Formula	Space group	Case	Functional	Lattice thermal conductivity κL of an individual 100 nm crystallite along the a axis [W/m-K]	κL ∥ b (within one 100 nm grain) [W/m-K]	Lattice contribution to the thermal conductivity along c within one grain of size 100 nm [W/m-K]
BiTiRuO6	P312	temperature: 300 K	r²SCAN	2.4	2.4	1.8
ZnBeGe2N4	I-4	temperature: 300 K	r²SCAN	18	18	18